Simulation summary

## RbCo(SeO₄)₂ (space group No. 2)
r2SCAN+U results
Rb 4p orbital occupancy per atom: 6.0
normalized first moment of the occupied Rb 4p projected density of states about the VBM: -7.79 eV
Co 3d orbital occupancy per atom: 6.7
normalized first moment of the occupied Co 3d projected density of states about the VBM: -4.63 eV
Se 4p orbital occupancy per atom: 1.4
normalized first moment of the occupied Se 4p projected density of states about the VBM: -5.24 eV

## La4CoNi (space group P21/m)
r²SCAN results
heat of formation: -0.1 eV atom⁻¹

## Ni8RuSe8 (space group Fm-3m)
r²SCAN results
average volume per atom: 17 Å^3/atom

## SrMn(SO4)2 (space group R-3)
r2SCAN+U shifted to the HSE06 gap results
RI at 589 nm (polarization ⊥ c): 1.69
c-axis refractive index at 589 nm: 1.68

## BaY₂Ge₃O₁₀ (space group No. 11)
HSE results
theoretical VBM–CBM gap: 5.5 eV

## tellurium trioxide (space group No. 182)
r²SCAN results
effective mass of electrons in the (001) plane: 0.25 m_0
effective electron mass in the c direction: 0.23 m_0

## V₂Ru₅Si (space group No. 55)
r²SCAN results
Bader partial charge averaged over V sites: 1.21 e
Bader partial charge averaged over Ru sites: -0.60 e
Bader partial charge averaged over Si sites: 0.60 e

## Sr₃ScRhO₆ (space group No. 167)
r2SCAN + spin-orbit coupling results
spin-splitting energy ΔE (VB): 0.00 meV
VB spin-splitting coefficient α: 0.00 eV Å
conduction-band spin splitting: 0.00 meV
linear spin-splitting coefficient of the conduction band: 0.00 eV Å

## Rb₃Fe₂Cl₉ (space group No. 164)
r2SCAN+U+rVV10 results
electron band mass: 3.10 m_0

## Nb2Ni3Ge (space group P63/mmc)
r²SCAN results
maximum ρλ over the transport axes: 19.9 ×10⁻¹⁶ Ω m²
current spin polarization: 9 %

## Ba₈RhPd₂ (space group No. 12)
r2SCAN+rVV10 results
average volume per atom: 47 Å^3/atom

## LiBF₄·H₂O (space group No. 52)
r²SCAN results
F 2p orbital occupancy per atom: 5.6
normalized first moment of the occupied F 2p projected density of states about the VBM: -2.71 eV

## Tl3VF6 (space group R-3m)
r2SCAN+U results
average Bader volume of Tl: 30.5 Å³
average Bader volume of V: 7.6 Å³
average Bader volume of F: 14.9 Å³

## PdGeRuO₆ (space group No. 102)
r²SCAN results
electron band mass: 3.00 m_0

## yttrium oxytelluride (space group No. 70)
r²SCAN results
m*_DOS (electrons): 0.82 m_0
effective density of states for electrons at room temperature: 1.9e+19 per cm³
E_CB2 − E_CB1: 0.78 eV
effective mass of a hole (m*h): 0.73 m_0
valence-band density-of-states effective mass: 0.87 m_0
Nv at room temperature: 2e+19 per cm³

## Ag₂In₂Bi (space group No. 127)
r²SCAN results
maximum ρλ over the transport axes: 14.6 ×10⁻¹⁶ Ω m²